rev-vdW-DF2 run on CH3CH(CH3)O adsorbed on the Al-terminated Al3Ti(110) surface (remark: this method missed its lab check) finished: formation energy w.r.t. CH4(g) + H2O(g) + H2(g) = 0.57 eV
optB88-vdW//r²SCAN+rVV10 run on Mo (110), bare, GaCl3 adsorbed on a full inhibitor layer of (dimethylamino)trimethylsilane (bound by SiMe3(NMe2) → SiC5H14N* + ½ H2; 2.0 per nm²), lateral cell area: 1.54 nm² (remark: not checked against measurements) finished: molecular adsorption energy, E(surface + molecule) − E(surface) − E(molecule) = -2.07 eV
rev-vdW-DF2//r²SCAN+rVV10 run on a-SiO2 (4.1 OH/nm²), bis(tert-butylimido)bis(dimethylamido)molybdenum adsorbed on a full inhibitor layer of bis(dimethylamino)dimethylsilane (bound by SiMe2(NMe2)2 + H* → SiC4H12N* + C2H7N; 2.1 per nm²), lateral cell area: 1.45 nm² (remark: not checked against measurements; one patch of a glass that a learned potential made; the slab has a lower form) finished: molecular adsorption energy, E(surface + molecule) − E(surface) − E(molecule) = -0.73 eV
DFT-r2SCAN run on interstitial H near the interface of SiO2 on Si0.75Ge0.25(001) strained to Si, 8.3 Å into the Si0.75Ge0.25 from interface 1, bonded to 1 Ge + 1 Si at charge +1, bonded to 1 Si at charge -1 (remark: one site in one model; a metastable level in HSE06; the same calculation in HSE06 missed its lab check) finished: Fermi level position above the Si0.75Ge0.25 VBM where the stable charge state changes between +1 and 0 = 0.45 eV, Fermi level position above the Si0.75Ge0.25 VBM where the stable charge state changes between 0 and -1 = 0.04 eV
HSE06 (partly with r²SCAN force constants) + T-matrix and Boltzmann transport run on α-beryllium oxide, interstitial F (F(i)), -1 charge state, excluding phonon scattering by free carriers, isotropic average (remark: the same calculation in r2SCAN missed its lab check on dopants that give free carriers; the defect's scattering is probably a little low) finished: threshold defect concentration (10% decrease in lattice thermal conductivity κ_lat, 300 K) = 4.8e+18 cm⁻³, threshold defect concentration (50% decrease in lattice thermal conductivity κ_lat, 300 K) = 5.7e+19 cm⁻³
ωB97M(2)//PBE0-D3(BJ) run on gas-phase reaction SiCl3(NHEt) → SiHCl3 + HN=CHMe (remark: not checked against measurements) finished: ΔH‡_298K for a single step = 303.2 kJ mol⁻¹
HSE06 ΔSCF run on all-amorphous Al2O3-on-InGaZn4O7 stack, O atom (bonded to 1 H at 0.98 Å and 3 Zn at 2.00 to 2.09 Å; bonded to the added H; 5.3 Å into the amorphous InGaZn4O7 from the interface) at Sn on Zn's site with added H (charge +3; 3.3 Å into the amorphous InGaZn4O7 from the interface) in a stack (remark: atoms' shifts narrowly missed their lab check; one small model of the interface) finished: oxygen 1s binding energy minus its average over the interior of the amorphous InGaZn4O7 lacking the defect = 1.89 eV
DFT-HSE06 run on V_O with added H near the a-HfO2/a-InGa3Zn2O8 interface, at a depth of 0.2 Å in amorphous HfO2 from interface 1 (remark: one site in one model; the passivant doesn't stay bonded at the defect; its depth differs with its charge) finished: net spin polarization N↑ − N↓ in charge state +3 = 0.00 μ_B, closest-neighbor bond length of the H atom, to O, charge state +3 = 1.004 Å, IAO-based partial atomic charge on H at total charge +3 = 0.35 e
DFT-r2SCAN run on amorphous indium gallium zinc oxide with an atomic ratio of In:Ga:Zn = 3:1:2, O atom (bonded to 1 In, 1 Ga and 1 Zn; 3.53 Å from the defect) at interstitial H (charge +1; as a hydroxyl; nearest metals In at 2.5 Å, Zn at 2.5 Å, Zn at 2.5 Å, Ga at 2.7 Å and Ga at 3.0 Å) (remark: not checked against measurements; a learned potential made the glass; without the cell's charged background, about 0.2 eV higher per unit of positive charge; with the core hole its sign may differ) finished: initial-state O 1s core-level binding energy shift relative to the O average in the defect-free film = -0.18 eV, initial-state contribution to the O 1s binding energy shift, referenced to the same atom with no defect present = -0.03 eV
DFT-PBEsol run on Ag self-diffusion along the Σ17 (410)[001] symmetric tilt grain boundary in fcc Ag (remark: the same calculation in r2SCAN missed its lab check) finished: Ag vacancy formation energy = 0.42 eV, Ag self-interstitial formation energy = 0.20 eV
transition-state theory on HSE06-D3(BJ)//r²SCAN+rVV10 run on amorphous TiO2 with 4.1 OH per nm², reaction O-H* + MoO2Cl2 → O-MoO2Cl* + HCl at a full inhibitor layer of trimethoxy(propyl)silane (bound by Si(nPr)(OMe)3 + H* → SiC5H13O2* + CH4O; 2.0 per nm²), less one molecule per cell,, 1.46 nm² cell, gas at 10 Pa (remark: not checked against measurements; one patch of a glass that a learned potential made; with estimated vibrations) finished: Arrhenius activation energy for reaction from the adsorbed state (400 °C) = 1.12 eV, common logarithm of the forward reaction rate coefficient (per second, from the adsorbed state) at 400 °C = 4.5, log k_b (base 10, backward reaction, s⁻¹) at 400 °C = 9.4, k_B T² d ln k_des/dT for the gaseous product at 400 °C = 0.39 eV, log10(k_des/s⁻¹) of the gaseous product at 400 °C = 12.1, log10 of the reactive sticking coefficient at 400 °C = -2.1
CCSD(T)//ωB97M-V run on the gas-phase reaction InCl2(NEtMe) → InCl2(NHMe) + C2H4 (remark: not checked against measurements) finished: ΔH‡_298K for a single step = 268.5 kJ mol⁻¹
harmonic transition-state theory on RPBE//rev-vdW-DF2 run on elementary step BH2* + * → BH* + H* on Ir(111) finished: log10 k_fwd (s⁻¹) at 200 °C = 13.0, log10 k_fwd (s⁻¹) at 300 °C = 13.1, log10 k_fwd (s⁻¹) at 400 °C = 13.1, log10 of the reverse rate coefficient in s⁻¹ per surface site at 300 °C, for unit coverages of the reacting species = 8.4
CCSD(T)//ωB97X-D3(BJ) run on the gas-phase ion-pair formation e⁻ + SiMe3 → SiMe2⁺ + CH3⁻ + e⁻ (remark: not checked against measurements) finished: thermochemical threshold at 0 K = 10.44 eV
ωB97M-V/SMD//B3LYP-D4 run on cleavage of the Si–F bond in SiF3-F by aqueous H3PO4, 3 additional explicit water molecules, 1 M etchant, associative mechanism (remark: this method missed its lab check) finished: gas-phase electronic energy term in the Gibbs free energy barrier ΔG‡ at 25 °C = 79.1 kJ mol⁻¹, ΔΔG‡_solv (continuum model, 25 °C) = -13.2 kJ mol⁻¹, ZPE contribution to ΔG‡ at 25 °C = -6.4 kJ mol⁻¹, thermal enthalpy component of the free energy barrier at 25 °C = 0.8 kJ mol⁻¹, entropic component of the activation free energy (−TΔS, 25 °C) = -3.3 kJ mol⁻¹
r²SCAN+rVV10 run on amorphous hydrogenated silicon carbonitride (a-SiCN:H) containing 39 at.% hydrogen (Si36N22C28H54 model), reaction Si-C + H2 → Si-H + H-C of one molecule with one Si-C bond, one reaction site picked for a low-lying product, bond length 1.89 Å, first shell of the attacked Si: 1 H, 1 N and 2 C, of the leaving C: 1 H and 3 Si at 90°, 110° and 146° to the bond (remark: not checked against measurements; the glass is a bond-switching model) finished: energy of the pre-reaction complex relative to the gas-phase molecule and the bare glass = -0.10 eV
r²SCAN+rVV10//rev-vdW-DF2 run on cyclo[C(CHCH3)CHCHCHCH] adsorbed on Ru/Si-terminated CsCl-type RuSi(110) (remark: the same calculation in rev-vdW-DF2 missed its lab check on binding energies) finished: adsorption Gibbs free energy ΔG_ads(T, p) at T = 200 °C and p = 10 Pa, harmonic approximation = -0.43 eV, adsorption Gibbs free energy ΔG_ads(T, p) at T = 300 °C and p = 10 Pa, harmonic approximation = -0.14 eV, adsorption Gibbs free energy ΔG_ads(T, p) at T = 400 °C and p = 10 Pa, harmonic approximation = 0.15 eV
HSE06-D3(BJ)//r²SCAN+rVV10 run on bulk crystalline MgF2 [P42/mnm], etch reaction MgF2(s) + 2 HCOOH(g) → Mg(HCOO)2(g) + 2 HF(g) (remark: only r2SCAN+rVV10 has a lab check's verdict) finished: overall ΔE per removed atom = 3.34 eV
PBEsol + Boltzmann transport run on RhAl(110) (CsCl structure) roughened with 0.5 ML of native adatoms randomly placed on lattice sites, arithmetic mean, n = 2 samples, simulation cell 100 Å² in area (remark: the same calculation in r2SCAN missed its lab check on pure metals; a wider cell would probably scatter more) finished: diffuse scattering fraction 1 - p (0 for specular scattering) = 0.569, Δρ·d per surface, thick-film limit, averaged over current directions = 15.75 μΩ cm nm, surface-scattering contribution to the resistivity–thickness product per surface, thick-film limit, current along [001] = 22.08 μΩ cm nm, surface-scattering contribution to the resistivity–thickness product per surface, thick-film limit, current along [1-10] = 9.45 μΩ cm nm
r²SCAN+rVV10 run on initially bare Si0.5Ge0.5(100), with buckled dimers (p(2×2)), after adsorbing 1.6 Br per nm², lateral cell area of 1.23 nm² (remark: one random arrangement of the alloy) finished: Q_Bader (mean, before modification) of surface Si that ends up bonded to 1 added Br = -0.06 e, avg. Bader partial charge, surface Si carrying 1 added Br, after modification = 0.62 e, pre-modification mean length of intact back-bonds to Ge and Si at surface Si sites that receive 1 added Br = 2.379 Å, ⟨d⟩ after modification (intact back bonds to Ge and Si, surface Si with 1 added Br) = 2.413 Å
DFT-r2SCAN run on amorphous InGaZnO4 of low density (5.53 g/cm³), Zn atom (with a share of the trapped electrons; neighbours O at 1.97 and 2.07 Å; H at 1.93 Å; nearest metal In at 2.64 Å; 1.93 Å from the defect) at an O vacancy holding one H (charge -1; as H on metal; the missing O was bonded to 1 Ga and 2 Zn; nearest metals Ga at 1.8 Å, Zn at 2.1 Å, Zn at 2.6 Å, In at 2.9 Å and Ga at 3.1 Å) (remark: such values missed their lab check; a learned potential made the glass; the structure isn't a minimum in HSE06; it may ionize in a larger cell; metals trap two of the electrons, and in HSE06 such forms are almost never as stable as charge +1; includes a lasting rearrangement of the glass) finished: ⁶⁷Zn quadrupole coupling C_Q (eQV_zz/h) = 27.2 MHz, quadrupolar asymmetry = 0.47
HSE06//r²SCAN+rVV10 run on hydroxylated monoclinic ZrO2(-111) surface bearing 4.5 bridging OH/nm², after 0.8 OH/nm² were substituted by Br, reaction OH(surface) + 1/2 Br2(g) → Br(surface) + 1/2 O2(g) + 1/2 H2(g), lateral cell area of 1.33 nm² (remark: not checked against measurements) finished: mean differential reaction energy over the range from zero to this coverage = 1.32 eV
transition-state theory on CCSD(T)//PBE0-D3(BJ) with Lindemann falloff run on gas-phase reaction AlH2(EtCp) → AlH + EtCpH, EtCpH: 1-ethylcyclopentadiene (remark: the same calculation in ωB97M-V missed its lab check on main-group rates; a bond opens before this saddle, over an unknown barrier) finished: decadic logarithm of the maximum rate coefficient in s⁻¹ at 300 °C in 100 Pa of N2 = -5.6
DFT-r2SCAN run on wurtzite GaN with Gd on 8.33% of the cation sites, (0001) film at +2% biaxial strain, one quasi-random Ga44Gd4N48 cell, lowest unconstrained path found for polarization reversal in 48 formula units (remark: not checked against measurements) finished: polarization switching barrier = 86.3 meV per formula unit